Q: What does DFT (r2SCAN) give for Pt2In3 in #164?
A: The root-mean-square Fermi velocity is 10.48 10⁵ m/s, the plasma frequency along a is 5.89 eV, the plasma frequency along b is 5.89 eV and the plasma frequency along c is 4.17 eV.